First-principles data

compound  space group  theory  result
Ca3MgIn16  Pm  GGA-PBEsol  volume 26.1 Å³/atom
Si3Ge5  P-43m  r²SCAN  lattice constant a 5.576 Å; density 4.285 g/cm³; mean distance to the nearest neighbour 2.410 Å